the gas-phase abstraction W((CH3)3CN)2(N(CH3)2)2 + OH → W(CH3C(CH2)(CH3)N)((CH3)3CN)(N(CH3)2)2 + H2O was studied in r2SCAN-D4//ωB97X-D3(BJ) (remark: the same calculation in ωB97M-V missed its lab check on transition metals' reaction enthalpies), where its heat of reaction ΔH at 298 K equals -70.5 kJ/mol.
the gas-phase metathesis GaF3 + Al(N(CH3)2)3 → Ga(N(CH3)2)F2 + Al(N(CH3)2)2F was studied in PBE0-D3(BJ)//ωB97X-D3(BJ) (remark: not checked against measurements), where its heat of reaction ΔH at 298 K equals -81.6 kJ/mol.
Ir(cod)Cp(g) + HCOOH(g) → Ir(HCOO)(cod)(g) + CpH(g) (cod: 1,5-cyclooctadiene) was studied in ωB97M-V//ωB97X-D3(BJ) (remark: this method missed its lab check on transition metals' reaction enthalpies), where its heat of reaction ΔH at 298 K equals 90.6 kJ/mol, its ΔG_rxn (100 °C, 1 bar) equals 89.0 kJ/mol, its ΔG_rxn (200 °C, 1 bar) equals 88.5 kJ/mol, its ΔG_rxn (300 °C, 1 bar) equals 88.0 kJ/mol and its ΔG_rxn (400 °C, 1 bar) equals 87.4 kJ/mol.
Within r2SCAN-D4//ωB97X-D3(BJ), the protolysis reaction HfI4(g) + (CH3)2NNH2(g) → Hf(CH3N(CH3)NH)I3(g) + HI(g) (remark: the same calculation in ωB97M-V missed its lab check on transition metals' reaction enthalpies) is found to have a heat of reaction ΔH at 298 K of -3.5 kJ/mol.
the gas-phase abstraction Ti(N(CH3)2)2Cl2 + Cl → Ti(CH3NCH2)(N(CH3)2)Cl2 + HCl was studied in ωB97M-V//ωB97X-D3(BJ) (remark: this method missed its lab check on transition metals' reaction enthalpies), where its heat of reaction ΔH at 298 K equals -125.2 kJ/mol, its ΔG_rxn (100 °C, 1 bar) equals -136.2 kJ/mol, its ΔG_rxn (200 °C, 1 bar) equals -138.7 kJ/mol, its ΔG_rxn (300 °C, 1 bar) equals -141.0 kJ/mol and its ΔG_rxn (400 °C, 1 bar) equals -143.3 kJ/mol.
the gas-phase ligand exchange SnCl2 + Si(CH3)3(N(CH3)2) → Sn(N(CH3)2)Cl + SiCl(CH3)3 was studied in PBE0-D3(BJ)//ωB97X-D3(BJ) (remark: not checked against measurements), where its heat of reaction ΔH at 298 K equals 13.9 kJ/mol.
Within CCSD(T)//ωB97X-D3(BJ), the homogeneous gas-phase silylation step RuCl4 + Si2Cl6 → Ru(SiCl3)Cl3 + SiCl4 (remark: not checked against measurements; a ground state's spin is unsure) is found to have a heat of reaction ΔH at 298 K of -154.4 kJ/mol.
the gas-phase ligand exchange Sb(N(CH3)2)3 + Al(CH3)3 → Sb(N(CH3)2)2(CH3) + Al(N(CH3)2)(CH3)2 was studied in PW6B95-D3(BJ)//ωB97X-D3(BJ) (remark: not checked against measurements), where its heat of reaction ΔH at 298 K equals -63.1 kJ/mol.